Calculated properties

RPBE//rev-vdW-DF2 gives a HI adsorbate on Si-terminated Mo3Si(110) bearing 5.9 I atoms nm⁻² (1.35 nm² cell) (remark: the same calculation in rev-vdW-DF2 missed its lab check on clean surfaces) a binding energy to the surface (negative if bound) of 0.07 eV. rev-vdW-DF2 gives CH3CH2OH on the Rh(111) surface at a hexafluoroacetylacetonate precoverage of 1.3 nm⁻² (1.57 nm² cell, hfac: hexafluoroacetylacetonate) (remark: this method missed its lab check on clean surfaces) a binding energy to the surface (negative if bound) of -1.22 eV. rev-vdW-DF2 predicts that CH3CH(CH3)OH on Ru(0001) with 1.3 dmpd nm⁻² preadsorbed (1.59 nm² cell, dmpd: 2,4-dimethylpentadienyl) (remark: this method missed its lab check on clean surfaces) has a binding energy to the surface (negative if bound) of -0.76 eV. r2SCAN+rVV10//rev-vdW-DF2 predicts that Al(CH3)3 adsorbed on Mo(110) precovered with 2.9 (CH3)3CN per nm² (1.75 nm² cell) (remark: the same calculation in rev-vdW-DF2 missed its lab check on clean surfaces; an adsorbed state may be short-lived) has a binding energy to the surface (negative if bound) of -1.05 eV. rev-vdW-DF2 predicts that atomic Cl adsorbed on Ru/Si-terminated CsCl-type RuSi(110) precovered with 14.4 F per nm² (0.97 nm² cell) (remark: this method missed its lab check on clean surfaces; the surface itself rearranges; the layer rearranges into a lower form than its reference; an adsorbed state may be short-lived; the layer has a lower arrangement that the search missed; the search may have missed a lower arrangement of the layer; may include a further rebuilding of the surface; the layer is metastable) has a binding energy to the surface (negative if bound) of -2.15 eV. optB88-vdW//rev-vdW-DF2 predicts that CH3CH(CH3)NCHCHNC(CH2)CH3 adsorbed on the (010) surface of NiSi with mixed Ni/Si termination (lattice parameters b < a < c) (remark: the same calculation in rev-vdW-DF2 missed its lab check) has a binding energy to the surface (negative if bound) of -4.16 eV and an E_form (ref. CH4(g), NH3(g), H2(g)) of 5.33 eV. r2SCAN+rVV10 gives Hf(NEtMe)4 adsorbed on Ge(100)-(2×1), with one Cl on each dimer atom (coverage 0.39 per nm², intact) (remark: not checked against measurements; the gap nearly closes, so it's sensitive to the cell and method; at best metastable, as a reacted form is lower in r2SCAN+rVV10) a ΔE_ads (negative means binding) of -0.70 eV. RPBE//rev-vdW-DF2 gives N2O on Cp-precovered Ir(111) (1.9 Cp/nm²) (1.61 nm² cell) (remark: the same calculation in rev-vdW-DF2 missed its lab check on clean surfaces; the layer rearranges into a lower form than its reference) a binding energy to the surface (negative if bound) of 0.11 eV. HSE06-D3//r2SCAN+rVV10 gives SiF4 on hydroxyl-covered wurtzite ZnO(0001), bridging OH density 5.6 nm⁻² (coverage 0.92 per nm², intact) (remark: not checked against measurements; the slab has an unscreened polarization field; a bond of the surface opens) a ΔE_ads (negative means binding) of -1.85 eV. r2SCAN+rVV10 gives tBuNH2 adsorbed on bare monoclinic HfO2(-111) (coverage 0.76 per nm², intact) a ΔE_ads (negative means binding) of -1.76 eV. RPBE//rev-vdW-DF2 predicts that Pt(CH3)2(CO)2 adsorbed on Si-terminated PtSi(011) (axes b < a < c) precovered with 3.8 N(CH3)2 per nm² (1.58 nm² cell) (remark: the same calculation in rev-vdW-DF2 missed its lab check on clean surfaces) has a binding energy to the surface (negative if bound) of 1.46 eV. RPBE-D3//r2SCAN+rVV10 predicts that octafluorocyclobutane adsorbed on bare GaAs(110) (coverage 0.74 per nm², intact) (remark: the same calculation in r2SCAN+rVV10 missed its lab check) has a ΔE_ads (negative means binding) of -0.19 eV. r2SCAN+rVV10//rev-vdW-DF2 gives Si2H6 on the Si-terminated IrSi(011) surface (axes b < a < c) with a precoverage of 7.6 Si per nm² (1.57 nm² cell) (remark: the same calculation in rev-vdW-DF2 missed its lab check on clean surfaces) a binding energy to the surface (negative if bound) of -0.45 eV. r2SCAN+rVV10 gives hexafluoroacetylacetone (enol) adsorbed on GaN(0001), with OH on three in four of the top Ga atoms and H2O on the rest (coverage 0.95 per nm², intact) (remark: not checked against measurements; the slab has an unscreened polarization field; the surface is metastable, as it has a lower form; at best metastable, as a reacted form is lower in r2SCAN+rVV10) a ΔE_ads (negative means binding) of -0.80 eV. r2SCAN+rVV10 predicts that atomic N adsorbed on bare 4H-SiC(11-20) (coverage 0.93 per nm²) (remark: this method missed its lab check; a bond of the surface opens) has a ΔE_ads (negative means binding) of -4.46 eV and an E_ad referenced to 0.5 N2 of 0.34 eV. RPBE//rev-vdW-DF2 gives RhF3_ad on the RhAl(110) facet terminated by both Al and Rh and already bearing C adatoms at an areal density of 7.9 nm⁻² (1.01 nm² cell) (remark: the same calculation in rev-vdW-DF2 missed its lab check on clean surfaces; the surface itself rearranges; a bond is so stretched that an adsorbate may be little more than its pieces; the layer rearranges into a lower form than its reference; an adsorbed state may be short-lived; may include a further rebuilding of the surface; the layer is metastable) a binding energy to the surface (negative if bound) of -7.52 eV. ωB97M-V//r2SCAN+rVV10 predicts that SiH(NMe2)3 adsorbed on hydroxylated rutile SnO2(110), with 4.7 terminal OH and 4.7 bridging OH per nm² (coverage 0.78 per nm², intact) (remark: not checked against measurements; depends on the slab's thickness; at best metastable, as a reacted form is lower in r2SCAN+rVV10) has a ΔE_ads (negative means binding) of -0.80 eV. RPBE//rev-vdW-DF2 predicts that ZrF4 adsorbed on Al-terminated D023-ZrAl3(110) (remark: the same calculation in rev-vdW-DF2 missed its lab check) has a binding energy to the surface (negative if bound) of -1.07 eV and a formation energy with Zr(s), HF(g) and H2(g) as reference states of -7.54 eV. optB88-vdW//rev-vdW-DF2 gives SiH3Cl adsorbed on Si-terminated CoSi2(111) precovered with 2.7 Me-amd per nm² (1.49 nm² cell, Me-amd: N,N'-dimethylacetamidinate) (remark: the same calculation in rev-vdW-DF2 missed its lab check on clean surfaces; the layer has a lower arrangement that the search missed) a binding energy to the surface (negative if bound) of -0.66 eV. optB88-vdW//rev-vdW-DF2 predicts that CH3-precovered (7.9 nm⁻²), Si-terminated TaSi2(10-12) with adsorbed SiH2Cl2 (1.53 nm² cell) (remark: the same calculation in rev-vdW-DF2 missed its lab check on clean surfaces; the surface itself rearranges; an adsorbed state may be short-lived; it may split as it lands; the layer has a lower arrangement that the search missed) has a binding energy to the surface (negative if bound) of -0.48 eV. HSE06-D3//r2SCAN+rVV10 predicts that O2 on an initially clean TiO2(001) surface, anatase polymorph (coverage 0.78 per nm², intact) (remark: not checked against measurements; the real surface's reconstruction is left out; the surface is metastable, as it has a lower form) has a ΔE_ads (negative means binding) of -0.12 eV. rev-vdW-DF2 gives AlH2(CH3) adsorbed on Al-terminated Ni2Al3(10-11) (remark: this method missed its lab check) a binding energy to the surface (negative if bound) of -2.30 eV and a formation energy with Al(s), CH4(g) and H2(g) as reference states of -0.72 eV. r2SCAN+rVV10 predicts that WCl5 adsorbate on the clean (110) surface of tantalum (coverage 0.81 per nm², intact) (remark: this method missed its lab check; at best metastable, as a reacted form is lower in r2SCAN+rVV10) has a ΔE_ads (negative means binding) of -7.94 eV. ωB97M-V//r2SCAN+rVV10 predicts that SiH2Cl2/GaSb(110), clean surface (coverage 0.63 per nm², intact) (remark: the same calculation in r2SCAN+rVV10 missed its lab check; at best metastable, as a reacted form is lower in r2SCAN+rVV10) has a ΔE_ads (negative means binding) of -0.57 eV. RPBE-D3//r2SCAN+rVV10 gives AlHMe2 adsorbed on Si(111), with one H on each top Si atom (coverage 0.87 per nm², intact) (remark: not checked against measurements; counts from the monomer, though the vapour can be largely dimers) a ΔE_ads (negative means binding) of -0.38 eV. RPBE-D3//r2SCAN+rVV10 predicts that Hf(MeCp)2Me(OMe) adsorbed on amorphous SiO2 with 4.1 Si-CH3 per nm² (coverage 0.69 per nm², intact) (remark: not checked against measurements; one small patch, and a learned potential made the glass) has a ΔE_ads (negative means binding) of -0.88 eV. optB88-vdW//rev-vdW-DF2 gives Mo((CH3)3CN)2(N(CH3)2)2 adsorbed on Si-terminated tetragonal MoSi2(112) precovered with 4.8 H per nm² (1.65 nm² cell) (remark: the same calculation in rev-vdW-DF2 missed its lab check on clean surfaces) a binding energy to the surface (negative if bound) of -2.98 eV and a shift in adsorption energy vs. the clean surface (positive if weaker) of 0.27 eV. r2SCAN+rVV10//rev-vdW-DF2 predicts that CuI adsorbed on Al-terminated θ-CuAl2(001) precovered with 21.9 Cu per nm² (1.46 nm² cell) (remark: the same calculation in rev-vdW-DF2 missed its lab check on clean surfaces; the surface itself rearranges; the layer rearranges into a lower form than its reference; an adsorbed state may be short-lived; it may split as it lands; the layer has a lower arrangement that the search missed; the layer is metastable) has a binding energy to the surface (negative if bound) of -4.12 eV. optB88-vdW//rev-vdW-DF2 predicts that the AlH2(acac) fragment on mixed-terminated (Al/Ru) RuAl(110) (acac: acetylacetonate) (remark: the same calculation in rev-vdW-DF2 missed its lab check) has a binding energy to the surface (negative if bound) of -3.65 eV and an E_form using solid Al and CH4, H2O and H2 gases as references of 0.24 eV. r2SCAN+rVV10//rev-vdW-DF2 predicts that CH3CHCH2 adsorbed at 13.4 Si nm⁻² precoverage on the Ni-terminated δ-Ni2Si(100) surface (axes b<a<c) (1.05 nm² cell) (remark: the same calculation in rev-vdW-DF2 missed its lab check on clean surfaces; the surface itself rearranges) has a binding energy to the surface (negative if bound) of -2.06 eV and a shift in adsorption energy vs. the clean surface (positive if weaker) of -0.51 eV. RPBE//rev-vdW-DF2 gives IrF6 on Al/Ir-terminated IrAl(110) with 3.9 preadsorbed Al atoms/nm² (1.02 nm² cell) (remark: the same calculation in rev-vdW-DF2 missed its lab check on clean surfaces; an adsorbed state may be short-lived; it may split as it lands) a binding energy to the surface (negative if bound) of -6.75 eV. rev-vdW-DF2//r2SCAN+rVV10 predicts that InMe3 adsorbed on bare α-Al2O3(1-102) (coverage 0.82 per nm², intact) (remark: not checked against measurements) has a ΔE_ads (negative means binding) of -1.49 eV.